Computed values

- Mn4FeAl5 in P4/mmm, (101) surface, 11.0 Å film: DFT (PBEsol) mean NN distance 2.515 Å, slab thickness d between the centres of the outermost atoms 10.49 Å, shortest interatomic distance d_min 2.402 Å
- tetragonal Ag3CuIn4Te8 in P-4, #81, Ge_In defect (site 2 of 3), 1 of 8 replaced: DFT (r2SCAN) substitution energy 1.62 eV
- tetragonal Al4PdY5 in P4/mmm, #123, (110) facet, t_film = 7.5 Å: r2SCAN+SOC (remark: doubtful: it includes the strain energy of another functional's geometry) surface energy γ 1.24 J m⁻²
- Cs2SnBrI3 in Immm, (100) surface, 8.6 Å film: DFT (PBEsol) ionization energy 4.50 eV
- hexagonal PdPt in P-6m2, #187: DFT-LDA D(E) averaged from about 0.2 eV below to about 0.2 eV above EF 2.067 states/eV per atom, mean Fermi speed 2.837 10⁵ m/s
- hexagonal Ge2Nb3SiTi3 in P-62m, #189, (10-10) facet, t_film = 11.8 Å: HSE12s D(E) averaged from about 0.2 eV below to about 0.2 eV above EF 0.540 states/eV per atom
- monoclinic Cl4KOOs in C2/m, #12: rVV10 (remark: without LO-TO splitting) highest-frequency Γ mode without LO–TO splitting 712 cm-1
- trigonal I6KMnSb in P312, #149, (11-20) facet, t_film = 15.1 Å: HISS ionization energy 7.00 eV
- tetragonal Au4Ba2Ga3Sb in P-4m2, #115: DFT (r2SCAN) lattice parameter a 4.775 Å, lattice parameter c 10.47 Å
- Nb2MoSe6 in C2/m, sheet, 2 layers: rev-vdW-DF2 D(E) averaged from about 0.2 eV below to about 0.2 eV above EF 0.299 states/eV per atom
- DyCd2 in P6/mmm, (11-20) surface, 4.9 Å film: DFT (PBEsol) surface energy γ 1.00 J m⁻²
- tetragonal PdZn3 in I4/mmm, #139, (100) facet, t_film = 9.2 Å: DFT (PBEsol) surface energy γ 1.50 J m⁻²
- orthorhombic BiIrS in Pca21, #29, (100) facet, t_film = 6.1 Å: DFT (r2SCAN) mean NN distance 2.424 Å, slab thickness d between the centres of the outermost atoms 4.786 Å, shortest interatomic distance d_min 2.302 Å
- tetragonal Be12Pd in I4/mmm, #139, Cd_Pd defect, 1 of 4 replaced: DFT (PBEsol) substitution energy 3.28 eV
- tetragonal CCoLa in P42/mmc, #131, V_Co^0 defect, 24-atom supercell: DFT (r2SCAN) average outward displacement of the defect's nearest neighbors 0.107 Å, maximum host-atom displacement 0.107 Å
- tetragonal Rb2SnSrTe4 in I-42m, #121, (001) facet, t_film = 8.0 Å: DFT (PBEsol) ionization energy 5.40 eV
- hexagonal BLaNi4 in P6/mmm, #191, C_B defect, 1 of 6 replaced: DFT (PBEsol) substitution energy 1.15 eV
- NaLiSeO4 in I-4: DFT (PBEsol) lowest zone-center optical phonon frequency (negative if imaginary) 116.3 cm-1, mean clamped-ion dielectric constant 2.367, direction-averaged n(0) 1.538, optical birefringence (extraordinary minus ordinary) 0.011
- monoclinic Ge2O6SnZn in C2/c, #15, (010) facet, t_film = 10.2 Å: DFT (r2SCAN) electron affinity (EA) 3.73 eV
- monoclinic La6S2SbTe3 in C2/m, #12, (010) facet, t_film = 19.6 Å: DFT (r2SCAN) D(E) averaged from about 0.2 eV below to about 0.2 eV above EF 0.568 states/eV per atom
- orthorhombic SSeTeZn3 in Imm2, #44, (100) facet, t_film = 10.1 Å: OFR2 electron affinity (EA) 3.68 eV
- tetragonal Pd2Ta3 in I4/mmm, #139, V_Ta^0 defect (next to 2 Pd and 12 Ta), 25-atom supercell: DFT-LDA D(E) averaged from about 0.4 eV below to about 0.4 eV above EF 0.751 states/eV per atom
- orthorhombic GeMgPb2SSe3 in Pmm2, #25: PET-OMat-S (machine-learned potential) volume 25.6 A^3/atom
- monoclinic Br4GeSr in C2, #5, Ga_Ge defect, 1 of 6 replaced: hybrid DFT (HSE06) theoretical widest band gap in the vicinity of the Fermi level 1.465 eV, theoretical energy separation between the highest filled and lowest empty states 1.375 eV, total magnetization of the cell 1 μ_B, largest single-site spin moment (m_max) 0.349 μ_B
- tetragonal AuHfIn in I4/mmm, #139, (110) facet, t_film = 7.2 Å: SOGGA E_vac − EF 4.18 eV
- cubic Fe4NbPd in F-43m, #216, Nb_Pd^0 defect, 24-atom supercell: DFT (r2SCAN) average outward displacement of the defect's nearest neighbors 0.006 Å, maximum host-atom displacement 0.058 Å
- Ni2PPd, slab cut parallel to the (010) plane, film thickness ~8 Å, plane indexed on the ordered lattice, Pt replacing the outermost Pd atoms: DFT (r2SCAN) E_vac − EF 5.13 eV
- orthorhombic AlAsInP in Pmm2, #25, As_Al^0 defect (next to 4 As), 32-atom cell, chemical potentials of the pure elements: DFT (r2SCAN) E_f 2.66 eV
- hexagonal rhodium monoboride, (10-10) facet, t_film = 8.7 Å: DFT (PBEsol) E_vac − EF 4.42 eV
- trigonal BaLa2Se3 in P-3m1, #164, (10-10) facet, t_film = 11.3 Å: DFT (PBEsol) surface energy γ 1.17 J m⁻²
- ScNb2B6 in P6/mmm, (10-10) surface, 18.6 Å film: hybrid DFT (HSE06) D(E) averaged from about 0.2 eV below to about 0.2 eV above EF 0.161 states/eV per atom
- Pb2Sn2S3Te in P-1, (100) surface, 6.9 Å film: HISS (remark: doubtful: the cells may differ in a second way, such as a distortion that only some of them made, so their differences needn't come from the stated change) ionization energy 5.09 eV